We ran r2SCAN+rVV10 on orthorhombic Pb₂CdO₂Br₂ (space group Cmc2₁, orthorhombic) and found that its formation energy is -1.25 eV per atom.